Calculated properties

When oxygen interstitial close to the amorphous Al₂O₃/amorphous SiO₂ interface (a-Al₂O₃ side, 2.0 Å from interface 1, nearest neighbors 1 Al and 1 O (q = +1), 3 Al (q = -2)) is calculated with r2SCAN meta-GGA (remark: one site in one model; shallow levels aren't counted; includes a wider rearrangement of the stack; its depth differs with its charge), the stable charge state at the a-Al₂O₃ VBM is 0.00 e and the stable charge state at the CBM of amorphous Al₂O₃ is -2 e.